First-principles data

CsNaOsO4 (I-4), -0.5% biaxial strain in the (100) plane | DSH | computed VBM–CBM gap: 5.10 eV